The (10-13) facet of AcGaIn (P6_3mc, No. 186) was studied in r2SCAN+rVV10, where its surface formation energy equals 1.10 J/m².

alpha-V2O5 (Pmmn) was studied in r2SCAN+U, where its shear modulus G equals 35 GPa and its Young's modulus of elasticity equals 88 GPa.